DFT results

We ran r2SCAN meta-GGA on BaAu5 (P6/mmm) and found that its ħω_ph at 50% of cumulative ρ(77 K) is 5.7 meV.